Computed values

Calculations on Al<sub>2</sub>NP [#156] with GGA-PBE yield an elastic constant C44 of 51.91 GPa, a Poisson's ratio (Hill average) of 0.284, a Vickers hardness (empirical estimate) of 8.483 GPa, a longitudinal speed of sound in a polycrystal of 8.312 km/s, a transverse speed of sound in a polycrystal of 4.567 km/s and an elastic Debye temperature of 611.2 K.